DFT results

With r²SCAN+rVV10, we obtain for rock-salt MnTe (#225) a largest atomic moment of 4.39 μB, a magnetisation of 0.00 T and a lead of parallel spins over the best other order of -84 meV per magnetic atom. Measurements on MnTe (NiAs type, P63/mmc) find an ordered moment of 5 μB (for Mn).
With r²SCAN+rVV10, we obtain for GaAl3Sb2As2 (C2) a volume of 25.7 Å³/atom.